Q: What does r2SCAN shifted to the HSE06 gap give for Ba3CaNp2O9 [C2/m, monoclinic]?
A: The onset of direct absorption at 1 per μm is 3.17 eV, the computed onset above band gap is 0.16 eV, the onset of direct absorption at 10 per μm is 5.09 eV, the direct absorption at 589 nm is 0.00 per μm and the efficiency of an ideal solar cell 0.5 μm thick by direct absorption is 2.2 %.

Q: What does DFT-r2SCAN give for ZrRh6Si4 [P-6m2]?
A: The states at the Fermi level is 0.34 per eV per atom.